DFT results

Cl diffusion along the (10-12)[1-210] symmetric tilt grain boundary in hcp Ru
functional: PBEsol
remark: the same calculation in r2SCAN missed its lab check
segregation energy referenced to the solute's lowest-energy site in bulk Ru (negative values favor segregation): -1.09 eV